DFT results

| compound | theory | remark | reaction energy of formation from gaseous CH4 and gaseous H2 [eV] |
|---|---|---|---|
| CH2CC adsorbed on Ru(10-15) | r2SCAN+rVV10//rev-vdW-DF2 | the same calculation in rev-vdW-DF2 missed its lab check | 2.36 |